Simulation summary

* LaCeIr2Ga6 (space group Amm2), (001) biaxial strain, ε = +2%: MACE-MPA-0 (machine-learned potential) lowest Γ-point phonon frequency excluding acoustic modes (imaginary reported as negative) 43.04 cm⁻¹
* Sc3Ag2Zn (space group P4/mmm): DFT-HSE06 computed energy band gap 0.00 eV
* RbK2ScCl6 (space group R-3), under uniaxial strain of +0.5% in the [11-20] direction: DFT-PBEsol computed minimum direct energy gap 4.264 eV
* Ra4TeSeF4 (space group Cmmm): DFT-HSE06 formation energy from the elements -3.13 eV/atom
* RbNaNb2O6 (space group Pm): DFT (LDA) (remark: doubtful: it includes the strain energy of another functional's geometry) formation energy from the elements -2.88 eV/atom
* CaB2C2 (space group Pnnm): PET-OMAD-S (machine-learned potential) Hill shear modulus 101.9 GPa, VRH Young's modulus 236.6 GPa, ν_VRH 0.161, longitudinal sound velocity v_l (polycrystalline) 9.793 km s⁻¹, isotropic aggregate V_S 6.224 km s⁻¹, Debye temperature derived from elastic moduli 921.1 K
* GaAlIn2NAs3 (space group Pmm2): optB88-vdW computed energy band gap 0.00 eV
* Rb3KI8 (space group Cm): DFT-r2SCAN Hill shear modulus 2.57 GPa, VRH Young's modulus 7.04 GPa, ν_VRH 0.369, longitudinal sound velocity v_l (polycrystalline) 1.863 km s⁻¹, isotropic aggregate V_S 0.849 km s⁻¹
* B2NP (space group Pmn21): PBE0 computed energy band gap 2.00 eV
* Li3AgI4 (space group I-42m): DFT-r2SCAN reciprocal of the direction-averaged inverse hole effective mass 0.916 m0
* NbTiGe (space group I4/mmm): DFT-HSE06 (remark: without LO-TO splitting) highest phonon wavenumber at q = 0 (without LO–TO splitting) 402 cm⁻¹
* InGe (space group P4/mmm): WC near-Fermi-level density of states (DOS, window half-width ≈ 0.2 eV) 0.496 states/eV per atom, ⟨v_F⟩ 11.85 10⁵ m/s